Computed values

At the vdW-DF3-opt1 level, I3K2Rb(100) surface (space group Immm) (10.0 Å film) shows an electron affinity of 2.05 eV.